AsO8SbTa2 (space group P1) was studied in DFT (PBEsol), where its mean distance from Sb to its 3 nearest neighbours equals 2.068 Å.
Bi3SbS6 (space group Cm) was studied in r²SCAN+D3(BJ), where its mean distance from Sb to its 3 nearest neighbours equals 2.590 Å and its mean distance from Bi to its 3 nearest neighbours equals 2.636 Å.
Within r²SCAN+D3(BJ), BiS3Sb (space group Cm) is found to have a mean distance from Sb to its 3 nearest neighbours of 2.558 Å.